Calculated properties

compound & method & Br-H distance [Å] \\
\hline
gaseous HBr & PBE0-D3(BJ) & 1.42 \\